Calculated properties

Compound & Symmetry & System & Functional & Remark & Defect relaxation volume in charge state +4 at E$_{F}$ = E$_{VBM}$ [Å3] & Relaxation volume at charge +4, Fermi level at the bottom of the conduction band [Å3] & Strain derivative of the defect formation energy, dE_f/dε, for biaxial tension in the (001) plane, q = +4, E$_{F}$ at the VBM [meV/%] & Strain coefficient of the formation energy for uniaxial stress along [100], tension positive, charge state q = +4, E$_{F}$ = VBM [meV/%] \\
\hline
α-Al$_{2}$O$_{3}$ & R$\bar{3}$c, no. 167 & tungsten at an interstitial site ($\mathrm{W_{i}}$), in its lowest form at each charge & DFT (r2SCAN) & the same atoms are lower as another defect; a doubtful state; not checked against measurements & 26.1 & 57.9 & -239 & -84 \\